Calculated properties

1. La atom occupying an Ti site in amorphous TiB2, site-averaged: PBEsol on r2SCAN geometries (remark: not checked against measurements; a learned potential made the glass; some hops differ from the host atom's; sites were chosen for an easy hop of the host's atom) energy gained on bringing a Ti vacancy from far away to a neighbouring site 0.95 eV, vacancy-hop activation energy relative to Ti self-diffusion (migration barrier difference minus binding energy) -1.86 eV
2. Ru atom occupying an Ti site in amorphous TiSi, site-averaged: r2SCAN (remark: not checked against measurements; a learned potential made the glass; some hops differ from the host atom's; sites were chosen for an easy hop of the host's atom) energy gained on bringing a Ti vacancy from far away to a neighbouring site -0.34 eV, vacancy-hop activation energy relative to Ti self-diffusion (migration barrier difference minus binding energy) 0.24 eV